Mn3Sn (space group P63/mmc); PBE (remark: doubtful); DOS near E_F (about ±0.2 eV): 0.897 states/eV per atom; spin polarization near the Fermi level: 10.57 %
GeSiCSn (space group R3m); WC; DOS near E_F (about ±0.2 eV): 0.052 states/eV per atom